First-principles data

atomic Cl/Rh(111), clean surface (areal density of adsorbates: 1.01 nm⁻²) was studied in RPBE, where its shortest bond from adsorbate Cl to surface Rh equals 2.46 Å.